Simulation summary

r2SCAN+U predicts that CaAcCr2O8 [I-4m2] has a computed band gap of 0.32 eV.
hybrid DFT (HSE06) gives F [Cmce] a computed band gap of 6.19 eV.
hybrid DFT (HSE06) predicts that Ca2NpF8 [I4/mmm] has a computed band gap of 4.08 eV.
DFT (r2SCAN) predicts that SrAu2Ga [Pnma] has a computed band gap of 0.00 eV.
DFT (r2SCAN) predicts that BaCu4SeS2 [P4/mmm] has a computed band gap of 0.18 eV.
r2SCAN+rVV10 predicts that C16H20N10O8Zn [P-1] has a computed band gap of 3.55 eV.
hybrid DFT (HSE06) gives AgMgF3 [R-3c] a computed band gap of 4.28 eV.
hybrid DFT (HSE06) predicts that Ba6HfO8 [Fm-3m] has a computed band gap of 3.81 eV.